[PET-OMat-S (machine-learned potential)] C3Cr2Hf2 (C2/m): min. optical phonon freq. at Γ (imag. as negative) = 127.8 cm^-1
[PET-OMat-S (machine-learned potential)] MgPbSSe (P-6m2): min. optical phonon freq. at Γ (imag. as negative) = 32.09 cm^-1
[DFT (PBEsol)] Ag5Sn (Cmmm): min. optical phonon freq. at Γ (imag. as negative) = 81.71 cm^-1
[DFT (PBEsol)] AgHfZr (I4mm): min. optical phonon freq. at Γ (imag. as negative) = 111.8 cm^-1